Computed values

When the nearest metal to an H on metal at an O vacancy holding two H (charge +2) in non-crystalline InGaZnO4 is calculated with DFT-r2SCAN (remark: such values missed their lab check; a learned potential made the glass; some sites include a lasting rearrangement of the glass), the size of the quadrupole coupling C_Q of ⁷¹Ga (highest of 6 sites where that is Ga) is 23.1 MHz and the scatter (1σ) of the size of the quadrupole coupling C_Q of ⁷¹Ga (over 6 sites where that is Ga) is 4.8 MHz.